{"formula": "Li₄Ni₃Ti₃O₁₆Te₂", "sg": "#8", "xc": "r²SCAN", "heat of formation [eV atom⁻¹]": -2.11}
{"formula": "BaSb₃", "sg": "#12", "xc": "optB86b-vdW", "V/N [Å^3/atom]": 34.3}